DFT results

LAK on r²SCAN geometries run on amorphous InGaZnO4 of low density (5.24 g/cm³), interstitial H (charge 0; as H on metal; nearest metals Zn at 1.8 Å, Ga at 3.1 Å, Zn at 3.2 Å, In at 3.2 Å and In at 3.3 Å) (remark: not checked against measurements; a learned potential made the glass; this form is never the stable one in HSE06) finished: standard deviation of the full EPR spectrum due to In, Ga and H hyperfine splittings = 19.4 mT, rms width of the whole ESR spectrum from In, Ga and H hyperfine coupling with the dominant nucleus omitted = 5.3 mT, participation ratio P of the spin distribution (~170-atom cell, whole cell = 1) = 0.027